Simulation summary

formula, symmetry, functional, result
LaInSe2, "Amm2, #38", r2SCAN+rVV10, density 6.53 g/cm³
Sc2TiSe4, "C2/m, #12", HSE06, computed bandgap energy 1.1 eV